* Al2GaAs3 (P3m1): PBE volume 23.7 Å³/atom
* MoP (P63/mmc), +3% equibiaxial strain in (0001), other strain components zero: PBEsol average nearest-neighbor distance 2.483 angstrom, shortest Mo nearest-neighbour distance 2.483 angstrom, distance from Mo to its farthest first-shell neighbor 2.483 angstrom